DFT results

Task: estimate the a mean-field microkinetic model on optB88-vdW//rev-vdW-DF2 (worse than guessing on published processes) result for the Rh(EtCp)(CO)2/purge/O$_{2}$/purge/NH$_{3}$/purge sequence for thermal ALD of Rh on Rh(111) (doses: 10 Pa for 2 s then 100 Pa for 10 s then 100 Pa for 10 s, with 5 s purges) (remark: this model missed its lab check; the model has no sink for the precursor's carbon, so any that stays limits growth; self-limited growth; growth that counts as self-limited may still rise with the dose).
Answer: net Rh loading per cycle at T = 400 °C 23 atoms/nm²